Computed values

Al (space group Fm-3m), Lomer edge dislocation, Burgers vector 1/2⟨110⟩, line along ⟨110⟩, glide plane (001), core structure: spread on (001), dipole array with cores 42 Å apart | r2SCAN on PBEsol geometries (remark: not checked against measurements; the shear moduli aren't converged) | core energy above that of the lowest structure in PBEsol 0.037 eV/Å